Computed values

Compound, Case, Functional, Remark, Change in adsorption energy from the clean surface (positive if weaker) [eV]
CH₃ on EtCp-precovered Mo(110) (2.3 EtCp/nm²), surface cell area 1.75 nm², RPBE//rev-vdW-DF2, the same calculation in rev-vdW-DF2 missed its lab check on clean surfaces; the clean surface's cell may differ in width, 0.66
CH3CHOH adsorbed on Ru(0001) precovered with 1.3 dmpd per nm², "1.59 nm² cell, dmpd: 2,4-dimethylpentadienyl", optB88-vdW//rev-vdW-DF2, the same calculation in rev-vdW-DF2 missed its lab check on clean surfaces; the clean surface's cell may differ in width, 0.13
Co(acac)3 adsorbed on Co/Si-terminated CoSi(100) precovered with 5.1 Cl per nm², "1.56 nm² cell, acac: acetylacetonate", rev-vdW-DF2, this method missed its lab check on clean surfaces; it binds differently on the clean surface, 1.47
"CHOH* on Ir(111) bearing 2.5 pre-adsorbed N,N′-dimethylacetamidinate (Me-amd) ligands per nm²", "1.61 nm² cell, Me-amd: N,N'-dimethylacetamidinate", optB88-vdW//rev-vdW-DF2, the same calculation in rev-vdW-DF2 missed its lab check on clean surfaces; the clean surface's cell may differ in width, 0.19
Ru(tmm)(CO)3 adsorbed on Al-terminated RuAl(100) precovered with 5.0 C2H5 per nm², "1.61 nm² cell, tmm: trimethylenemethane", RPBE//rev-vdW-DF2, the same calculation in rev-vdW-DF2 missed its lab check on clean surfaces; it binds differently on the clean surface, 0.45
CH3OH adsorbed on Rh(111) precovered with 1.3 acac per nm², "1.57 nm² cell, acac: acetylacetonate", RPBE//rev-vdW-DF2, the same calculation in rev-vdW-DF2 missed its lab check on clean surfaces; the clean surface's cell may differ in width, -0.04
"adsorbed SiH₄ on NiSi(111) (mixed Ni/Si termination, CH₂CHCH₂ precoverage 1.7 nm⁻²)", surface cell area 1.16 nm², optB88-vdW//rev-vdW-DF2, the same calculation in rev-vdW-DF2 missed its lab check on clean surfaces; it may split as it lands; it binds differently on the clean surface, 0.10
"SiH₂Cl₂ on N(CH₃)₂-covered, Si-terminated TaSi₂(101̄2) (N(CH₃)₂ coverage 3.9 nm⁻²)", surface cell area 1.53 nm², rev-vdW-DF2, this method missed its lab check on clean surfaces; an adsorbed state may be short-lived; it may split as it lands; it binds differently on the clean surface, 0.52